{"compound": "Zr10PdPt", "space_group": "C2/m", "method": "DFT (r2SCAN)", "Zr-site bond length averaged over the 14 nearest neighbours [Å]": 3.243}